Calculations on ordered Cd0.375Zn0.625S (P3m1, #156) with HSE06@PBE yield a computed minimum vertical band gap of 2.315 eV.